DFT results

* MoPt4 (R-3m): WC near-Fermi-level density of states (DOS, window half-width ≈ 0.2 eV) 1.028 states/eV per atom
* V₄Pt (No. 69), at 12 GPa: DFT-PBEsol near-Fermi-level density of states (DOS, window half-width ≈ 0.2 eV) 1.077 states/eV per atom, Voigt–Reuss–Hill shear modulus 63.38 GPa, Hill-averaged Young's modulus 176.4 GPa, Poisson's ratio (Hill) 0.391, longitudinal sound speed in the polycrystalline material 5.851 km s⁻¹, S-wave velocity of the polycrystalline material 2.473 km s⁻¹
* rock-salt HgSe (Fm-3m), at 4.5 GPa: DFT (LDA) near-Fermi-level density of states (DOS, window half-width ≈ 0.2 eV) 0.507 states/eV per atom, mean magnitude of the group velocity on the Fermi surface 7.247 10⁵ m/s
* Nb₆Cr (No. 12), +1% biaxial strain in the (010) plane: DFT-r2SCAN near-Fermi-level density of states (DOS, window half-width ≈ 0.2 eV) 1.224 states/eV per atom, energy relative to the unstrained structure 2.292 meV per atom, avg. in-plane stress (+ = tension) 2.105 GPa
* Ba₂FePtO₆ (No. 225), +0.8% biaxial strain in the (110) plane: DFT-r2SCAN near-Fermi-level density of states (DOS, window half-width ≈ 0.2 eV) 0.339 states/eV per atom, spin polarization ratio near the Fermi energy -92.56 %, highest spin magnetic moment among all atomic sites 3.961 μ_B, energy relative to the unstrained structure 1.349 meV per atom, avg. in-plane stress (+ = tension) 2.346 GPa
* Ti₂NiLi₅ (No. 139), on the lattice of Ti2NiZn5: HISS near-Fermi-level density of states (DOS, window half-width ≈ 0.2 eV) 0.637 states/eV per atom
* SnPTe₃ (No. 11): rev-vdW-DF2 near-Fermi-level density of states (DOS, window half-width ≈ 0.2 eV) 0.409 states/eV per atom
* TiSe2 (R-3m), +2.4% biaxial strain in the (0001) plane, other dimensions held: SOGGA (remark: doubtful: the average over energy may be far from the value at the Fermi level itself, and can even change the other way) near-Fermi-level density of states (DOS, window half-width ≈ 0.2 eV) 0.307 states/eV per atom
* WAu8 (I4/mmm): rMS-RPBEl near-Fermi-level density of states (DOS, window half-width ≈ 0.2 eV) 0.536 states/eV per atom
* CoNi (No. 164): DFT-PBEsol near-Fermi-level density of states (DOS, window half-width ≈ 0.2 eV) 0.995 states/eV per atom, mean magnitude of the group velocity on the Fermi surface 3.048 10⁵ m/s, spin polarization ratio near the Fermi energy -68.11 %, highest spin magnetic moment among all atomic sites 1.607 μ_B; vs measured: CoNi (Fm-3m): ordered moment 1.8 μB (for Co, neutron diffraction)
* Ti2PdCuGa4 (Amm2), on the lattice of Ti2PdAuGa4: DFT-PBEsol near-Fermi-level density of states (DOS, window half-width ≈ 0.2 eV) 0.627 states/eV per atom
* MgY₂ (No. 139), on the lattice of MgLa2: mBEEF near-Fermi-level density of states (DOS, window half-width ≈ 0.2 eV) 1.309 states/eV per atom, mean magnitude of the group velocity on the Fermi surface 2.051 10⁵ m/s
* NbFeGa5 (P4/mmm), on the lattice of ZrFeGa5: DFT-PBEsol near-Fermi-level density of states (DOS, window half-width ≈ 0.2 eV) 0.516 states/eV per atom
* Li2Al (Cmcm): DFT-HSE06 near-Fermi-level density of states (DOS, window half-width ≈ 0.2 eV) 0.240 states/eV per atom
* Mn₂CoGe (No. 123): DFT (LDA) near-Fermi-level density of states (DOS, window half-width ≈ 0.2 eV) 0.864 states/eV per atom, mean magnitude of the group velocity on the Fermi surface 2.154 10⁵ m/s, spin polarization ratio near the Fermi energy -17.31 %, highest spin magnetic moment among all atomic sites 2.494 μ_B
* Nb₆Mg₃Ag (No. 38), on the lattice of Nb6AgHg3: vdW-DF2 near-Fermi-level density of states (DOS, window half-width ≈ 0.2 eV) 0.732 states/eV per atom
* La₃HgO (No. 221): DFT-HSE06 near-Fermi-level density of states (DOS, window half-width ≈ 0.2 eV) 0.426 states/eV per atom
* InAlAsSb (No. 11): DFT-PBEsol near-Fermi-level density of states (DOS, window half-width ≈ 0.2 eV) 0.365 states/eV per atom
* Mn₂RuAuSb₂ (No. 115): PBEsol+SOC near-Fermi-level density of states (DOS, window half-width ≈ 0.2 eV) 0.500 states/eV per atom, highest spin magnetic moment among all atomic sites 3.586 μ_B, max. abs. orbital moment on a single atom 0.062 μ_B
* Sc2PtAl4Si2 (I4/mmm): DFT (LDA) near-Fermi-level density of states (DOS, window half-width ≈ 0.2 eV) 0.411 states/eV per atom
* Mn₂Fe₅Al (No. 139): DFT-PBEsol near-Fermi-level density of states (DOS, window half-width ≈ 0.2 eV) 1.234 states/eV per atom, Voigt–Reuss–Hill shear modulus 84.67 GPa, Hill-averaged Young's modulus 224.1 GPa, elastic stiffness constant C11 365.5 GPa, elastic stiffness constant C12 72.50 GPa, elastic stiffness constant C13 197.9 GPa
* Y3PdZn2 (P4/mmm), +2.4% uniaxial strain along [001], other dimensions held: DFT (LDA) near-Fermi-level density of states (DOS, window half-width ≈ 0.2 eV) 0.734 states/eV per atom
* Heusler FeCo₂Ga, at 1.5 GPa: DFT-PBEsol near-Fermi-level density of states (DOS, window half-width ≈ 0.2 eV) 0.290 states/eV per atom, mean magnitude of the group velocity on the Fermi surface 5.874 10⁵ m/s, spin polarization ratio near the Fermi energy 52.02 %, highest spin magnetic moment among all atomic sites 2.712 μ_B
* AlAsS₂ (No. 13): DFT-PBEsol near-Fermi-level density of states (DOS, window half-width ≈ 0.2 eV) 0.158 states/eV per atom